Within PET-OMat-S+D3(BJ) (machine-learned potential), C2H12F6N6Ti (space group C2/m, monoclinic) is found to have a V/N of 10 Å³ per atom.

Within PET-MAD-S 1.6 (machine-learned potential), RhIn3 (space group P42/mnm) (at 4 GPa) is found to have a V/N of 21 Å³ per atom.